First-principles data

formula; space group; functional; result
Ru6Ga5Sn; Cmmm; PET-OMat-S (machine-learned potential); lowest zone-center optical phonon frequency (negative if imaginary) 79.27 cm^-1
TaNb3N4; P21/m; SevenNet-l3i5 (machine-learned potential); lowest zone-center optical phonon frequency (negative if imaginary) 43.80 cm^-1
Cu2ZnBr2I2; P1; PET-MAD-S 1.6 (machine-learned potential); lowest zone-center optical phonon frequency (negative if imaginary) 51.06 cm^-1
orthorhombic Ta5In3; No. 65; PET-OMAD-S (machine-learned potential); lowest zone-center optical phonon frequency (negative if imaginary) 91.23 cm^-1
La2NiIn4Ge2; I4/mmm; MACE-MPA-0 (machine-learned potential); lowest zone-center optical phonon frequency (negative if imaginary) 44.61 cm^-1
Pb3Cd3SeTe5; Cm; MACE-MPA-0 (machine-learned potential); lowest zone-center optical phonon frequency (negative if imaginary) 22.61 cm^-1
NbMo4PtAl2; Pm; PET-OMAD-S (machine-learned potential); lowest zone-center optical phonon frequency (negative if imaginary) 79.92 cm^-1
tetragonal KCdCl2Br; No. 123; DFT-PBEsol; "lowest zone-center optical phonon frequency (negative if imaginary) -50.77 cm^-1; mean electronic dielectric constant ε_∞ 3.543; n_∞ (orientational average) 1.882; n_e − n_o 0.070"